Relaxed structures from a DFT study of a free-standing (-111) film of 6 cation layers cut from monoclinic (P21/c) Hf0.5Zr0.5O2; Hf and Zr in alternate planes, bare, doped with 2 Ga for Hf and 1 O vacancy per 44 Å² cell

They can include metastable forms, forms that only their symmetry keeps from distorting, and reference structures, such as a clean host or a free molecule. Many lattices were held, and may come from another functional. Learned potentials proposed many of the starting structures, and made any amorphous part.

A film (2 Ga, 10 Hf, 47 O and 12 Zr atoms), relaxed in r2SCAN+rVV10:
71
Lattice="6.7262 0 0 3.2387 6.5365 0 0 0 32" pbc="T T F"
O 8.54 4.407 7.023
O 5.597 3.558 7.468
O 0.311 0.227 7.568
O 3.444 2.365 7.875
Zr 3.575 4.502 7.884
O 4.08 0.009 8.222
Hf 5.431 1.611 8.185
Zr 2.118 0.906 8.447
Hf 7.179 4.496 8.472
O 7.379 2.356 8.964
O 5.203 5.456 9.165
O 2.401 4.565 9.511
O 5.165 1.924 10.138
O 2.412 1.193 10.528
O 6.928 4.303 10.745
Zr 7.148 2.117 11.072
O 0.235 0.059 11.165
Hf 5.42 5.678 11.296
Zr 8.89 5.047 11.49
O 4.133 4.129 11.64
Hf 3.899 2.111 11.766
O 7.372 6.468 12.059
O 1.944 3.014 12.283
O 5.83 2.199 12.638
O 5.19 6.133 13.307
O 9.134 5.32 13.698
O 3.662 1.904 13.902
Zr 7.142 6.233 14.211
O 6.954 4.189 14.306
Hf 2.169 3.314 14.473
Zr 5.646 2.642 14.642
O 0.881 1.746 14.773
Hf 3.906 6.256 14.895
O 4.138 4.066 15.212
O 5.421 0.631 15.431
O 5.841 6.332 15.797
O 1.95 3.725 16.456
O 5.9 2.923 16.85
O 3.662 6.051 17.046
Zr 3.915 3.847 17.36
O 3.718 1.803 17.478
Hf 5.654 0.916 17.622
Zr 2.41 0.248 17.796
O 7.606 5.886 17.908
Hf 7.393 3.863 18.049
O 0.891 1.664 18.379
O 5.427 4.774 18.577
O 2.605 3.975 18.926
O 5.434 1.281 19.634
O 2.669 0.51 20.01
O 7.153 3.646 20.182
Zr 7.345 1.414 20.51
O 3.764 5.934 20.707
Hf 5.7 5.042 20.777
Zr 2.431 4.37 20.938
O 4.358 3.469 21.006
Hf 4.135 1.462 21.244
O 7.683 5.801 21.524
O 2.096 2.326 21.713
O 6.047 1.62 22.187
O 5.692 5.245 22.819
O 2.729 4.717 23.056
O 3.761 1.337 23.33
Ga 2.01 1.904 23.618
Zr 7.625 5.302 23.694
Ga 4.259 5.177 24.003
Zr 5.702 1.869 24.211
O 7.514 3.203 24.178
O 0.944 0.531 24.305
O 4.795 3.57 24.791
O 5.135 0.007 24.977

A film (2 Ga, 10 Hf, 47 O and 12 Zr atoms), relaxed in r2SCAN+rVV10:
71
Lattice="6.7262 0 0 3.2387 6.5365 0 0 0 31.9" pbc="T T F"
O 8.471 4.388 6.999
O 5.528 3.542 7.447
O 0.241 0.216 7.545
O 3.373 2.357 7.872
Zr 3.505 4.489 7.861
Hf 5.361 1.596 8.164
O 7.243 6.532 8.182
Zr 2.048 0.89 8.427
Hf 7.11 4.484 8.448
O 7.311 2.343 8.947
O 5.132 5.442 9.142
O 2.325 4.575 9.484
O 5.099 1.887 10.12
O 2.344 1.168 10.51
O 6.859 4.286 10.724
Zr 7.078 2.098 11.054
O 0.169 0.043 11.174
Hf 5.352 5.656 11.276
Zr 8.823 5.022 11.471
O 4.056 4.104 11.588
Hf 3.829 2.091 11.749
O 7.308 6.446 12.049
O 1.874 2.992 12.265
O 5.756 2.216 12.615
O 5.131 6.05 13.294
O 9.068 5.272 13.687
O 3.595 1.874 13.88
Zr 7.076 6.196 14.193
O 6.896 4.162 14.366
Hf 2.104 3.272 14.467
Zr 5.581 2.601 14.632
O 7.527 1.699 14.696
Hf 3.841 6.216 14.878
O 4.076 4.02 15.225
O 5.353 0.593 15.412
O 5.765 6.375 15.765
O 1.907 3.565 16.471
O 5.837 2.838 16.851
O 3.605 5.987 17.019
Zr 3.845 3.774 17.373
Hf 5.605 0.836 17.615
O 3.675 1.75 17.622
Zr 2.352 0.167 17.78
O 7.519 5.801 17.777
Hf 7.333 3.793 18.047
O 0.848 1.583 18.394
O 5.365 4.701 18.573
O 2.519 4.071 18.928
O 5.441 0.988 19.642
O 2.591 0.362 20.015
O 7.102 3.525 20.153
Zr 7.348 1.299 20.54
O 4.254 3.301 20.803
Hf 5.626 4.85 20.807
Zr 2.346 4.283 20.969
O 3.767 5.82 21
Hf 4.071 1.322 21.149
O 7.548 5.685 21.607
O 2.088 2.303 21.703
O 5.996 1.529 22.104
O 5.696 4.383 22.79
O 3.651 1.086 23.214
O 2.644 4.456 23.221
Ga 2.543 2.571 23.768
Zr 7.295 5.652 23.791
Zr 5.776 1.921 24.072
Ga 4.329 4.792 24.089
O 7.585 2.64 24.448
O 5.595 0.086 24.724
O 4.169 3.047 24.783
O 5.653 5.762 24.901

A film (2 Ga, 10 Hf, 47 O and 12 Zr atoms), relaxed in r2SCAN+rVV10:
71
Lattice="6.7262 0 0 3.2387 6.5365 0 0 0 32.1" pbc="T T F"
O 8.465 4.437 7.009
O 5.521 3.595 7.457
O 0.234 0.272 7.557
O 3.366 2.418 7.9
Zr 3.498 4.546 7.872
O 3.993 0.051 8.177
Hf 5.354 1.651 8.176
Zr 2.042 0.944 8.439
Hf 7.102 4.54 8.456
O 7.306 2.398 8.96
O 5.126 5.496 9.153
O 2.313 4.648 9.492
O 5.095 1.923 10.133
O 2.338 1.215 10.523
O 6.854 4.338 10.734
Zr 7.072 2.148 11.066
O 0.167 0.096 11.208
Hf 5.346 5.705 11.288
Zr 8.818 5.071 11.483
O 4.045 4.151 11.577
Hf 3.823 2.141 11.761
O 7.304 6.494 12.067
O 1.868 3.041 12.277
O 5.747 2.288 12.623
O 5.132 6.063 13.312
O 9.065 5.307 13.704
O 3.592 1.915 13.889
Zr 7.073 6.235 14.209
O 6.898 4.205 14.418
Hf 2.101 3.308 14.488
Zr 5.579 2.637 14.644
O 7.518 1.732 14.677
Hf 3.838 6.254 14.893
O 4.076 4.054 15.246
O 5.35 0.634 15.426
O 5.757 6.449 15.775
O 1.915 3.547 16.496
O 5.834 2.857 16.876
O 3.605 6.012 17.026
Zr 3.852 3.795 17.391
Hf 5.603 0.851 17.635
O 3.687 1.774 17.71
O 7.513 5.812 17.738
Zr 2.354 0.182 17.795
Hf 7.326 3.819 18.067
O 0.85 1.603 18.419
O 5.358 4.739 18.595
O 2.523 4.12 18.93
O 5.457 0.891 19.667
O 2.58 0.317 20.051
O 7.086 3.542 20.165
Zr 7.334 1.322 20.546
O 4.307 3.35 20.797
Hf 5.644 4.914 20.898
Zr 2.353 4.229 20.967
Hf 4.094 1.354 21.17
O 3.737 5.889 21.26
O 7.596 5.587 21.633
O 2.102 2.264 21.658
O 6.008 1.734 22.074
O 5.533 5.118 23.003
O 3.811 1.153 23.14
O 2.841 4.217 23.072
Ga 3.81 5.757 23.507
Ga 7.383 5.193 23.574
Zr 2.449 2.417 24
Zr 5.684 1.8 24.096
O 1.018 0.882 24.23
O 7.261 3.416 24.235
O 8.746 6.245 24.351
O 4.13 2.645 25.091

A film (2 Ga, 10 Hf, 47 O and 12 Zr atoms), relaxed in r2SCAN+rVV10:
71
Lattice="6.7262 0 0 3.2387 6.5365 0 0 0 31.9" pbc="T T F"
O 8.501 4.433 7.02
O 5.554 3.599 7.471
O 0.267 0.286 7.575
Zr 3.53 4.559 7.887
O 3.4 2.442 7.967
O 4.014 0.062 8.152
Hf 5.386 1.659 8.197
Zr 2.073 0.952 8.46
Hf 7.134 4.553 8.466
O 7.339 2.409 8.987
O 5.16 5.505 9.167
O 2.333 4.706 9.496
O 5.136 1.89 10.16
O 2.371 1.209 10.547
O 6.888 4.342 10.748
Zr 7.101 2.149 11.092
O 0.206 0.102 11.276
Hf 5.38 5.702 11.31
O 4.066 4.144 11.541
Zr 8.852 5.066 11.495
Hf 3.858 2.142 11.782
O 7.342 6.49 12.096
O 1.901 3.043 12.299
O 5.773 2.341 12.644
O 5.179 5.976 13.34
O 9.099 5.276 13.727
O 3.627 1.902 13.899
Zr 7.116 6.213 14.222
Hf 2.139 3.28 14.52
O 6.948 4.197 14.545
O 7.539 1.707 14.644
Zr 5.606 2.62 14.683
Hf 3.861 6.231 14.909
O 4.104 4.023 15.308
O 5.382 0.624 15.448
O 5.784 6.518 15.757
O 1.984 3.407 16.547
O 5.846 2.795 16.921
O 3.63 5.966 17.013
Zr 3.865 3.766 17.487
Zr 2.411 0.177 17.746
Hf 5.665 0.802 17.704
O 7.561 5.791 17.674
O 3.761 1.749 17.894
Hf 7.357 3.787 18.045
O 0.917 1.502 18.396
O 5.425 4.798 18.535
O 2.451 4.196 18.963
O 5.568 0.83 19.798
O 6.902 3.263 20.003
O 2.656 0.323 20.116
Zr 0.769 1.305 20.542
O 4.318 3.328 20.46
Ga 4.052 1.513 20.671
Ga 2.576 4.274 20.838
Zr 5.751 4.726 20.762
O 3.826 5.731 21.254
O 2.162 2.534 21.46
O 7.693 5.191 21.609
O 4.257 1.497 22.52
O 7.238 1.251 22.699
O 5.527 4.31 22.873
O 2.695 4.263 23.296
Hf 3.957 5.841 23.353
Hf 2.444 2.198 23.546
Zr 7.448 5.143 23.615
Zr 5.588 2.107 23.927
O 2.49 0.058 24.069
O 5.715 0.009 24.364
O 7.387 3.213 24.415
O 3.951 2.481 24.88

A film (2 Ga, 10 Hf, 47 O and 12 Zr atoms), relaxed in r2SCAN+rVV10:
71
Lattice="6.7262 0 0 3.2387 6.5365 0 0 0 31.9" pbc="T T F"
O 8.55 4.421 6.99
O 5.602 3.588 7.439
O 0.317 0.272 7.538
O 3.449 2.427 7.93
Zr 3.579 4.546 7.857
O 4.064 0.049 8.12
Hf 5.435 1.646 8.16
Zr 2.123 0.938 8.425
Hf 7.183 4.541 8.435
O 7.388 2.396 8.949
O 5.209 5.493 9.137
O 2.383 4.689 9.467
O 5.184 1.882 10.122
O 2.42 1.199 10.512
O 6.936 4.332 10.715
Zr 7.153 2.139 11.052
O 0.256 0.092 11.238
Hf 5.429 5.691 11.282
O 4.116 4.135 11.519
Zr 8.899 5.061 11.466
Hf 3.907 2.13 11.743
O 7.389 6.48 12.066
O 1.95 3.034 12.259
O 5.822 2.326 12.601
O 5.228 5.976 13.313
O 9.146 5.271 13.698
O 3.678 1.893 13.864
Zr 7.156 6.206 14.207
Hf 2.186 3.273 14.466
O 6.993 4.184 14.505
O 0.862 1.695 14.58
Zr 5.664 2.597 14.633
Hf 3.916 6.233 14.885
O 4.159 4.018 15.257
O 5.431 0.613 15.423
O 5.834 6.502 15.753
O 2.02 3.369 16.488
O 5.921 2.764 16.872
O 3.68 5.993 16.993
Zr 3.924 3.734 17.381
Hf 5.708 0.801 17.705
O 7.595 5.788 17.676
Zr 2.429 0.163 17.779
O 3.815 1.74 17.868
Hf 7.399 3.788 17.994
O 0.935 1.518 18.482
O 5.424 4.719 18.5
O 2.561 4.211 18.846
O 5.658 0.858 19.848
O 2.734 0.202 20.002
O 7.134 3.543 20.019
Ga 0.774 1.094 20.427
O 4.251 3.251 20.553
Ga 4.06 1.377 20.727
Zr 5.668 4.724 20.774
Zr 2.299 4.14 20.862
O 3.835 5.815 21.293
O 1.983 2.174 21.409
O 7.469 5.351 21.749
O 4.166 1.467 22.583
O 5.4 4.186 22.93
O 7.142 1.209 23.021
O 2.604 4.129 23.028
Hf 3.836 5.781 23.414
Hf 2.319 2.095 23.582
Zr 7.309 5.176 23.754
Zr 5.501 2.221 23.923
O 5.641 6.487 24.145
O 7.339 3.274 24.514
O 8.844 6.332 24.451
O 3.827 2.45 24.91

A film (2 Ga, 10 Hf, 47 O and 12 Zr atoms), relaxed in r2SCAN+rVV10:
71
Lattice="6.7262 0 0 3.2387 6.5365 0 0 0 32" pbc="T T F"
O 8.482 4.361 7.021
O 5.539 3.515 7.468
O 0.252 0.188 7.57
O 3.384 2.33 7.893
Zr 3.516 4.462 7.883
Hf 5.372 1.569 8.187
O 7.255 6.505 8.206
Zr 2.06 0.863 8.451
Hf 7.12 4.456 8.47
O 7.322 2.316 8.969
O 5.144 5.414 9.165
O 2.336 4.546 9.506
O 5.11 1.86 10.143
O 2.355 1.142 10.533
O 6.87 4.258 10.746
Zr 7.088 2.07 11.077
O 0.181 0.015 11.194
Hf 5.363 5.629 11.299
Zr 8.834 4.996 11.491
O 4.068 4.077 11.612
Hf 3.842 2.062 11.771
O 7.319 6.418 12.069
O 1.885 2.964 12.288
O 5.768 2.183 12.641
O 5.141 6.032 13.316
O 9.077 5.246 13.704
O 3.605 1.844 13.902
Zr 7.087 6.167 14.215
O 6.905 4.131 14.378
Hf 2.116 3.244 14.48
O 7.542 1.673 14.734
Zr 5.59 2.57 14.661
Hf 3.845 6.188 14.899
O 4.086 3.996 15.235
O 5.359 0.561 15.434
O 5.778 6.326 15.797
O 1.916 3.563 16.485
O 5.853 2.815 16.883
O 3.606 5.976 17.031
Zr 3.842 3.759 17.389
O 3.681 1.719 17.572
Hf 5.612 0.812 17.662
Zr 2.349 0.179 17.79
O 7.521 5.785 17.892
Hf 7.354 3.753 18.063
O 0.859 1.542 18.454
O 5.348 4.7 18.581
O 2.559 3.995 18.954
O 5.435 1.082 19.664
O 2.611 0.446 20.108
O 7.041 3.483 20.113
Zr 7.324 1.394 20.647
Zr 5.736 4.992 20.697
Ga 2.322 4.499 20.775
O 3.74 5.741 20.789
Ga 4.155 1.098 21.086
O 2.531 2.693 21.405
O 7.648 5.642 21.405
O 5.671 2.117 21.838
O 5.518 4.851 22.682
O 1.024 0.986 22.965
O 3.763 0.975 23.034
O 2.514 4.615 23.112
Hf 2.435 2.593 23.46
Zr 7.32 5.515 23.725
Zr 5.714 2.053 23.842
Hf 4.112 5.703 23.912
O 7.336 3.306 24.238
O 4.135 3.149 24.482
O 5.789 0.15 24.61
O 5.774 5.89 24.979

A film (2 Ga, 10 Hf, 47 O and 12 Zr atoms), relaxed in r2SCAN+rVV10:
71
Lattice="6.7262 0 0 3.2387 6.5365 0 0 0 32.1" pbc="T T F"
O 8.434 4.418 7.009
O 5.488 3.58 7.454
O 0.203 0.253 7.55
O 3.334 2.404 7.904
Zr 3.463 4.53 7.875
O 3.956 0.034 8.156
Hf 5.32 1.634 8.167
Zr 2.01 0.924 8.429
Hf 7.069 4.526 8.455
O 7.275 2.381 8.951
O 5.094 5.48 9.153
O 9.004 4.644 9.495
O 5.065 1.898 10.124
O 2.305 1.194 10.513
O 6.818 4.32 10.727
Zr 7.043 2.129 11.05
O 0.139 0.079 11.222
Hf 5.316 5.685 11.29
Zr 8.78 5.056 11.492
O 4.014 4.133 11.582
Hf 3.783 2.12 11.748
O 7.269 6.475 12.07
O 1.83 3.023 12.26
O 5.714 2.271 12.608
O 5.109 6.039 13.325
O 9.039 5.289 13.72
O 3.55 1.905 13.862
Zr 7.016 6.223 14.234
O 6.872 4.182 14.369
Hf 2.072 3.286 14.49
Zr 5.553 2.637 14.597
O 7.482 1.713 14.699
Hf 3.805 6.235 14.892
O 4.074 4.006 15.261
O 5.288 0.664 15.393
O 5.734 6.4 15.839
O 1.894 3.575 16.463
O 3.381 5.917 16.911
O 5.887 2.902 16.967
Zr 3.891 3.893 17.386
Zr 5.672 0.938 17.544
O 3.714 1.652 17.601
Ga 2.356 0.324 17.687
Ga 7.506 3.436 17.974
O 0.942 1.479 18.248
O 5.494 5.067 18.346
O 2.391 4.248 18.755
O 5.483 0.882 19.544
O 7.071 3.427 19.924
O 2.631 0.447 19.979
Zr 0.685 1.27 20.421
O 4.3 3.308 20.506
Hf 5.675 4.921 20.545
O 3.75 5.813 20.729
Zr 2.358 4.304 20.808
Hf 4.147 1.328 21.055
O 7.572 5.615 21.379
O 2.174 2.31 21.619
O 6.064 1.673 21.971
O 5.452 5.005 22.613
O 2.602 4.441 22.981
O 3.894 1.021 23.131
Hf 2.444 2.47 23.68
Zr 7.32 5.37 23.709
O 1.136 0.889 23.915
Zr 5.866 1.759 23.966
Hf 4.203 5.363 24.146
O 7.314 3.309 24.193
O 4.205 3.146 24.587
O 8.96 6.358 24.671
O 5.939 5.538 25.091

A film (2 Ga, 10 Hf, 47 O and 12 Zr atoms), relaxed in r2SCAN+rVV10:
71
Lattice="6.7262 0 0 3.2387 6.5365 0 0 0 32.1" pbc="T T F"
O 8.459 4.403 7.006
O 5.502 3.606 7.441
O 0.212 0.33 7.518
O 3.915 0.103 7.943
Zr 3.467 4.593 7.9
O 3.355 2.516 8.122
Hf 5.333 1.678 8.152
Zr 2.021 0.968 8.394
Hf 7.081 4.605 8.426
O 7.292 2.437 8.975
O 5.109 5.536 9.112
O 8.959 4.936 9.467
O 5.11 1.762 10.128
O 2.315 1.131 10.486
O 6.838 4.382 10.709
Zr 7.05 2.117 11.052
Hf 5.338 5.685 11.28
O 3.974 4.158 11.352
Zr 8.758 5.059 11.538
O 0.187 0.123 11.591
Hf 3.784 2.168 11.682
O 1.855 3 12.121
O 4.108 0.035 12.162
O 5.688 2.546 12.555
O 5.316 5.711 13.323
O 3.519 1.957 13.837
O 8.895 4.923 13.778
Ga 6.938 6.522 14.106
Ga 2.108 3.113 14.415
O 7.474 1.779 14.47
Zr 5.515 2.501 14.557
Zr 3.812 6.09 14.699
O 5.301 0.55 15.148
O 4.305 4.058 15.174
O 5.812 6.394 15.612
O 1.949 3.547 16.26
O 5.922 2.775 16.7
O 3.619 5.988 16.824
Zr 3.898 3.742 17.206
O 3.738 1.715 17.385
Hf 5.641 0.806 17.491
Zr 2.402 0.156 17.59
O 7.584 5.777 17.687
Hf 7.409 3.753 17.862
O 0.9 1.551 18.225
O 5.416 4.685 18.388
O 2.573 3.921 18.757
O 5.464 1.117 19.479
O 2.656 0.413 19.85
O 7.145 3.512 20.015
Zr 0.686 1.314 20.344
O 3.723 5.825 20.505
Hf 5.66 4.918 20.596
O 4.35 3.336 20.828
Zr 2.389 4.296 20.8
Hf 4.159 1.303 21.051
O 7.595 5.664 21.366
O 2.184 2.241 21.594
O 6.107 1.533 21.969
O 5.413 5.245 22.597
O 2.624 4.48 22.943
O 3.912 1.057 23.151
Hf 2.459 2.499 23.647
Zr 7.333 5.43 23.69
Zr 5.883 1.782 23.948
O 7.282 3.361 24.01
O 1.16 0.969 24.101
Hf 4.207 5.405 24.18
O 4.214 3.201 24.561
O 8.972 6.368 24.667
O 5.964 5.516 25.094

A film (2 Ga, 10 Hf, 47 O and 12 Zr atoms), relaxed in r2SCAN+rVV10:
71
Lattice="6.7262 0 0 3.2387 6.5365 0 0 0 32.1" pbc="T T F"
O 8.429 4.414 6.977
O 5.482 3.574 7.421
O 0.19 0.277 7.533
Zr 3.46 4.542 7.834
O 3.329 2.429 7.952
O 3.941 0.048 8.118
Hf 5.317 1.64 8.163
Zr 1.995 0.938 8.436
Hf 7.052 4.537 8.422
O 7.265 2.394 8.957
O 5.079 5.487 9.116
O 8.987 4.701 9.446
O 5.072 1.868 10.134
O 2.306 1.188 10.527
O 6.808 4.339 10.679
Zr 7.007 2.14 11.074
O 0.143 0.086 11.204
Hf 5.313 5.681 11.283
Zr 8.788 5.071 11.416
O 3.991 4.129 11.529
Hf 3.787 2.124 11.741
O 7.305 6.446 12.076
O 1.801 3.078 12.221
O 5.706 2.304 12.663
O 5.132 5.999 13.28
O 3.363 1.8 13.747
O 9.116 5.328 13.789
Zr 7.127 6.31 14.191
Zr 2.176 3.367 14.38
O 6.944 4.076 14.417
Ga 5.588 2.752 14.526
Ga 4.019 5.852 14.788
O 4.174 3.904 15.08
O 5.486 0.958 15.172
O 2.405 0.1 15.584
O 1.97 3.317 16.363
O 3.58 5.87 16.747
O 5.878 2.866 16.816
Zr 3.914 3.702 17.265
Hf 5.669 0.826 17.373
O 7.552 5.746 17.357
O 3.745 1.692 17.532
Zr 2.378 0.158 17.61
Hf 7.378 3.784 17.896
O 0.873 1.507 18.207
O 5.409 4.749 18.441
O 2.561 4.023 18.771
O 5.467 0.972 19.458
O 2.638 0.377 19.86
O 7.13 3.479 19.997
Zr 0.652 1.262 20.336
Hf 5.646 4.887 20.633
O 3.734 5.796 20.64
O 4.337 3.285 20.762
Zr 2.38 4.256 20.823
Hf 4.163 1.26 21.026
O 7.578 5.612 21.382
O 2.172 2.212 21.589
O 6.087 1.544 21.955
O 5.426 5.109 22.644
O 2.613 4.421 22.968
O 3.905 0.996 23.136
Hf 2.451 2.433 23.645
Zr 7.323 5.366 23.721
Zr 5.871 1.728 23.946
O 1.146 0.89 24.038
O 7.288 3.297 24.072
Hf 4.197 5.341 24.202
O 4.206 3.128 24.571
O 8.962 6.323 24.682
O 5.95 5.479 25.123
